HSE06 hybrid DFT predicts that an arsenic-for-germanium substitution (9-fold site) in Sc3Ni4Ge4 [Immm] (1 in 12) has an energy of substitution of -0.9 eV.
r2SCAN meta-GGA gives a phosphorus-for-sulfur substitution (next to 1 Mo and 2 Re) in NbMo2ReS8 [Pmm2] (1 in 16) (remark: doubtful: it includes the strain energy of another functional's geometry) an energy of substitution of 0.3 eV.
r2SCAN meta-GGA predicts that Rh substituting for Cu in SrCu2O2 [I41/amd] (1 in 12) (remark: doubtful: the cell isn't fully relaxed) has an energy of substitution of 1.6 eV.
HSE06 hybrid DFT gives Pb substituting for Ge in Sn4GeSi3 [Amm2] (1 in 4) (remark: doubtful: it includes the strain energy of another functional's geometry) an energy of substitution of 0.8 eV.
SevenNet-l3i5 (machine-learned potential) gives a selenium-for-nitrogen substitution in Ti2N [P-3m1] (1 in 9) an energy of substitution of 2.7 eV.
DFT (PBEsol) gives an antimony-for-tellurium substitution in Ge7S2Se4Te [R3m] (1 in 4) (remark: doubtful: it relaxed to a cell whose proportions differ from the given one's by over 8%) an energy of substitution of 0.6 eV.
r2SCAN meta-GGA gives a molybdenum-for-tungsten substitution in CrWN2 [Cm] (1 in 8) (remark: doubtful: it includes the strain energy of another functional's geometry) an energy of substitution of -0.3 eV.
DFT (PBEsol) gives Zn substituting for Au (site 4 of 4) in Ba2Au5As3 [C222] (1 in 15) an energy of substitution of 0.0 eV.
HSE06 hybrid DFT predicts that Zr substituting for Sc (8-fold site) in Sc3PtNi2 [P4/mmm] (1 in 12) (remark: doubtful) has an energy of substitution of 0.3 eV.
MACE-MPA-0 (machine-learned potential) predicts that a strontium-for-lanthanum substitution in CaLaPdCu [F-43m] (1 in 8) has an energy of substitution of 0.4 eV.
HSE06 hybrid DFT gives a lithium-for-silver substitution (next to 8 Ag and 4 Zn) in Ag4Zn [C2/m] (1 in 28) an energy of substitution of -0.5 eV.
r2SCAN+rVV10 gives Bi substituting for Se (3-fold site) in Sr2GeSe4 [Ama2] (1 in 16) an energy of substitution of 2.5 eV.